Computed values

RbHSO4 (space group P21/c, #14) by DFT-r2SCAN => average on-site force constant of Rb 32 N/m, average on-site force constant of H 209 N/m, average on-site force constant of S 1266 N/m, average on-site force constant of O 396 N/m
SnGd2S5 (space group Pbam, #55) by DFT-r2SCAN => average on-site force constant of Gd 116 N/m, average on-site force constant of Sn 164 N/m, average on-site force constant of S 113 N/m
SeS (space group P1, #1) by r2SCAN+rVV10 => average on-site force constant of Se 117 N/m, average on-site force constant of S 130 N/m
MgAg2SiSe3S (space group Cm, #8) by DFT-r2SCAN => average on-site force constant of Ag 49 N/m, average on-site force constant of Mg 84 N/m, average on-site force constant of Si 240 N/m, average on-site force constant of Se 130 N/m, average on-site force constant of S 146 N/m